According to DFT-LDA, Hf2ZrSSe5 (P3m1) has a volume of 23 Å³/atom. According to PET-OMat-S (machine-learned potential), Ga6PAs2Sb3 (Pm) has a bulk modulus of 52 GPa. At the GGA-PBEsol level, Ru3Co3Ni (R3m) (+1.5% uniaxial strain along [0001]) shows a mean transverse strain of -0.269 %. According to vdW-DF-cx, NbWSi4 (Amm2) has a density of states within about 0.2 eV of the Fermi level of 0.586 states/eV per atom. According to SevenNet-l3i5 (machine-learned potential), Cu3S2Se (P-6m2) (remark: without LO-TO splitting) has a top optical phonon of 348 cm-1. According to GGA-PBE, Ni2TiO4 (Fd-3m) has a net moment of 0.6 μB/atom. According to GGA-PBEsol, CaCuP (P6_3/mmc) (-1.5% uniaxial strain along [0001]) has a volume of 18 Å³/atom. According to PW91, LiSbTe2 (R-3m) (remark: doubtful: it includes the strain energy of another functional's geometry) has an energy of formation of -0.4 eV/atom.